1. amorphous gallium zinc oxide with an atomic Ga:Zn ratio of 1:5, metal with a share of the trapped electrons at an O vacancy holding one H (charge -1; with two electrons trapped on metals): HSE06 on r2SCAN geometries (remark: such values missed their lab check; a learned potential made the glass; some sites may ionize in a larger cell; some sites aren't minima in HSE06; most sites are probably less stable than at charge +1) mean absolute ⁶⁷Zn quadrupolar coupling constant C_Q over 31 sites where that atom is Zn 24.3 MHz, smallest absolute ⁶⁷Zn quadrupole coupling constant C_Q among 31 sites occupied by Zn 10.1 MHz, ⁶⁷Zn NMR quadrupolar coupling magnitude abs(C_Q), highest of 31 Zn sites 53.2 MHz, ⁶⁷Zn C_Q magnitude std. dev. (1σ, 31 Zn sites) 11.1 MHz, ⁶⁷Zn NQCC magnitude abs(C_Q), averaged over the 3 sites where it is bonded to 2 O 43.2 MHz, average absolute quadrupolar coupling constant C_Q of Zn-67, 6 sites bonded to 2 O and 1 H 28.5 MHz
2. amorphous indium zinc oxide with an atomic In:Zn ratio of 1:1, metal with a share of the trapped electrons at an O vacancy holding one H (charge -1; with two electrons trapped on metals): HSE06 on r2SCAN geometries (remark: such values missed their lab check; a learned potential made the glass; most sites may ionize in a larger cell; most sites are probably less stable than at charge +1) mean absolute ⁶⁷Zn quadrupolar coupling constant C_Q over 7 sites where that atom is Zn 21.1 MHz, smallest absolute ⁶⁷Zn quadrupole coupling constant C_Q among 7 sites occupied by Zn 9.5 MHz, ⁶⁷Zn NMR quadrupolar coupling magnitude abs(C_Q), highest of 7 Zn sites 43.2 MHz, ⁶⁷Zn C_Q magnitude std. dev. (1σ, 7 Zn sites) 10.9 MHz